Calculated properties

Formula & Space group & Functional & Result \\
\hline
Pd3AgTa6 & #38 & r2SCAN & density 14.87 g/cm³; mean distance to the nearest neighbour 2.752 Å; lattice constant a 4.662 Å; lattice constant b 4.662 Å; mean distance from the Pd site to its 14 nearest neighbours 2.970 Å \\
AlLi2CaS4 & #121 & r2SCAN & density 2.214 g/cm³; mean distance to the nearest neighbour 2.373 Å; lattice constant a 6.487 Å; lattice constant c 7.457 Å; mean distance from the Li site to its 4 nearest neighbours 2.424 Å \\
CaPbSe2 & P4/mmm & r2SCAN & density 6.016 g/cm³; mean distance to the nearest neighbour 3.033 Å; lattice constant a 4.294 Å; lattice constant c 6.066 Å; mean distance from the Ca site to its 6 nearest neighbours 3.035 Å \\
GaSc4PS2 & #10 & r2SCAN & density 3.798 g/cm³; mean distance to the nearest neighbour 2.637 Å; lattice constant a 6.534 Å; lattice constant b 3.682 Å; lattice constant c 6.610 Å; β of the conventional cell 108.7 ° \\